compound	space group	functional	atomic volume [Å3/atom]
CsCoCl$_4$	#88	r²SCAN+U+rVV10	32.5